According to r²SCAN, rhombohedral PtTi2BN (R-3m) has a net magnetic moment of 0.00 μB/atom.
At the r²SCAN+U, at 300 K with vibrations level, cubic Cu3Ge2Nb2O12 (Pn-3) shows a volume at 300 K with vibrations by r2SCAN+U of 10.51 Å³ per atom.
At the RPBE level, monoclinic Au2PdNi3 (001) (C2/m) shows an adsorption energy of whole O2 in RPBE of -0.09 eV.
At the r²SCAN level, MnAlSi (P4/nmm) shows a volume of 13.9 Å³/atom.
At the r²SCAN level, monoclinic Th3La2O (C2/m) shows a formation energy of -0.92 eV/atom.
According to HSE, triclinic Sn3Sc4O12 (P-1) (carriers: electrons) has a least vertical distance from the electrons' band to the next, near its edge, in HSE06, up to 5 eV of 1.31 eV.
At the r²SCAN level, orthorhombic PtCo35Y12B24 (Cmmm) shows a volume of 10.8 Å³/atom.
According to r²SCAN+U, triclinic Ti4Sc3Mn5O16 (P1) has a calculated band gap of 0.84 eV.